DFT results

K₂PS₅ (P-1) / r2SCAN+rVV10 / single-crystal elastic constant C11: 34.4 GPa / single-crystal elastic constant C12: 10.2 GPa / single-crystal elastic constant C13: 12.7 GPa / single-crystal elastic constant C22: 24.8 GPa / single-crystal elastic constant C23: 14.4 GPa / single-crystal elastic constant C33: 30.3 GPa
Ag₂Mn₃P₄O₁₄ (P-1) / r2SCAN+U / single-crystal elastic constant C11: 147 GPa / single-crystal elastic constant C12: 80.3 GPa / single-crystal elastic constant C13: 76.6 GPa / single-crystal elastic constant C22: 167 GPa / single-crystal elastic constant C23: 75.0 GPa / single-crystal elastic constant C33: 134 GPa
Fe₅Mn₃Ca₅Sr₃O₂₄ (P1) / r2SCAN+U / single-crystal elastic constant C44: 90.7 GPa / single-crystal elastic constant C55: 99.1 GPa / single-crystal elastic constant C66: 99.8 GPa / single-crystal elastic constant C14: -12.1 GPa / single-crystal elastic constant C15: -1.6 GPa / single-crystal elastic constant C16: 1.6 GPa
Ga₃AsS₃ (Cm) / r²SCAN / single-crystal elastic constant C46: 3.8 GPa
Cu₆RhNi (P4/mmm) / r²SCAN / single-crystal elastic constant C11: 208 GPa / single-crystal elastic constant C12: 174 GPa / single-crystal elastic constant C13: 169 GPa / single-crystal elastic constant C33: 210 GPa / single-crystal elastic constant C44: 91.2 GPa / single-crystal elastic constant C66: 93.1 GPa
(NH₄)₂Nd₂(CO₃)(C₂O₄)₃·2H₂O (P-1) / r2SCAN+rVV10 / single-crystal elastic constant C11: 51.7 GPa / single-crystal elastic constant C12: 23.1 GPa / single-crystal elastic constant C13: 21.2 GPa / single-crystal elastic constant C22: 54.7 GPa / single-crystal elastic constant C23: 48.8 GPa / single-crystal elastic constant C33: 88.6 GPa
PdGeS3 (C2/m) / r2SCAN+rVV10 / single-crystal elastic constant C44: 21.7 GPa / single-crystal elastic constant C55: 5.5 GPa / single-crystal elastic constant C66: 6.4 GPa / single-crystal elastic constant C15: -0.6 GPa / single-crystal elastic constant C25: -0.4 GPa / single-crystal elastic constant C35: 1.3 GPa
Nb₅B₆ (Cmmm) / r²SCAN / single-crystal elastic constant C44: 233 GPa / single-crystal elastic constant C55: 251 GPa / single-crystal elastic constant C66: 203 GPa
In₂Ir₂Co₂MnTi (P-4m2) / r²SCAN / single-crystal elastic constant C11: 282 GPa / single-crystal elastic constant C12: 79.9 GPa / single-crystal elastic constant C13: 150 GPa / single-crystal elastic constant C33: 226 GPa / single-crystal elastic constant C44: 106 GPa / single-crystal elastic constant C66: 35.8 GPa
SnAuPdLa (P-6m2) / r²SCAN / single-crystal elastic constant C11: 129 GPa / single-crystal elastic constant C12: 81.1 GPa / single-crystal elastic constant C13: 66.2 GPa / single-crystal elastic constant C33: 94.4 GPa / single-crystal elastic constant C44: 31.0 GPa
C₂₀H₂₂Ag₂F₁₂O₄S₄ (P-1) / r2SCAN+rVV10 / single-crystal elastic constant C24: -1.0 GPa / single-crystal elastic constant C25: 0.1 GPa / single-crystal elastic constant C26: -0.7 GPa / single-crystal elastic constant C34: -1.5 GPa / single-crystal elastic constant C35: -3.4 GPa / single-crystal elastic constant C36: 0.5 GPa
InMg₃Ba₂Ge₄ (P-4m2) / r²SCAN / single-crystal elastic constant C11: 83.4 GPa / single-crystal elastic constant C12: 32.8 GPa / single-crystal elastic constant C13: 25.7 GPa / single-crystal elastic constant C33: 94.8 GPa / single-crystal elastic constant C44: 33.4 GPa / single-crystal elastic constant C66: 24.8 GPa